A neutral oxygen vacancy (next to 2 Mg and 4 Zn) in MgO4Zn3 [Pm-3m, cubic] (32-atom supercell, elemental reference states) was studied in GGA-PBEsol, where its ΔE_f equals 4.77 eV.

A neutral Ta vacancy in BaSrTa2O6 [P4/mmm] (30-atom cell, from the pure elements) was studied in GGA-PBEsol, where its ΔE_f equals 1.13 eV.

Within GGA-PBEsol, a neutral manganese-on-chromium antisite in CrMnO4 [Cmmm, orthorhombic] (24-atom supercell, elemental reference states) (remark: doubtful: it includes the strain energy of another functional's geometry) is found to have a ΔE_f of 0.60 eV.

Within GGA-PBEsol, a neutral indium-on-zirconium antisite (site 1 of 2) in InN4ScZr2 [R3m, rhombohedral] (32-atom supercell, elemental reference states) is found to have a ΔE_f of 5.56 eV.

A neutral carbon vacancy in NbC (niobium monocarbide) [I4/mmm, tetragonal] (+1.6% biaxial (001) strain, 32-atom supercell, C-rich conditions) was studied in GGA-PBEsol, where its ΔE_f equals 0.23 eV.

Within SevenNet-l3i5 (machine-learned potential), a neutral Ta vacancy (site 1 of 3) in ZrTa5C6 [P-3m1] (48-atom cell, from the pure elements) is found to have a ΔE_f of 4.96 eV.

A neutral oxygen vacancy (site 3 of 3) in AgAl3Li2O6 [C2/m, monoclinic] (36-atom supercell, elemental reference states) was studied in SCAN (remark: doubtful: it includes the strain energy of another functional's geometry), where its ΔE_f equals 7.29 eV.

The neutral oxygen interstitial in AlGaP2 [R3m, rhombohedral] (28-atom supercell, elemental reference states) was studied in PBEsol+D3(BJ) (remark: doubtful: it includes the strain energy of another functional's geometry), where its ΔE_f equals -2.11 eV.

Within PBE+D3(BJ), a neutral Sb vacancy in Mg3Sb2 [C2/m] (under -2% of biaxial strain in the (10-10) plane, 30-atom cell, Mg-rich) (remark: doubtful: it includes the strain energy of another functional's geometry) is found to have a ΔE_f of 1.42 eV.

A neutral beryllium-on-chromium antisite in C14 Laves phase Be2Cr (Be-rich environment, 36 atoms per supercell) was studied in GGA-PBE (remark: doubtful), where its ΔE_f equals 0.66 eV.

A neutral zirconium vacancy in rock-salt zirconium nitride (N-rich environment, 32 atoms per supercell) was studied in GGA-PBEsol (remark: doubtful), where its ΔE_f equals -0.23 eV.

Within TPSS, a neutral silicon-on-cobalt antisite in CaF2-type cobalt disilicide (Si-rich environment, 24 atoms per supercell) (remark: doubtful: it includes the strain energy of another functional's geometry) is found to have a ΔE_f of 1.08 eV.

Neutral interstitial vanadium in bcc vanadium (32-atom supercell, elemental reference states) was studied in r²SCAN (remark: doubtful), where its ΔE_f equals 3.90 eV.

A neutral hafnium vacancy in HfN4Ti2Zr [C2/m, monoclinic] (32-atom supercell, elemental reference states) was studied in PET-OMAD-S (machine-learned potential), where its ΔE_f equals 2.92 eV.

Within r2SCAN+D3(BJ)-ATM, a neutral N vacancy in nitratine (NaNO3) [R-3c] (30-atom cell, from the pure elements) (remark: doubtful: it includes the strain energy of another functional's geometry) is found to have a ΔE_f of 3.02 eV.

A neutral antimony-on-aluminum antisite in AlInPSb [Pmm2, orthorhombic] (32-atom supercell, elemental reference states) was studied in GGA-PBE, where its ΔE_f equals 1.58 eV.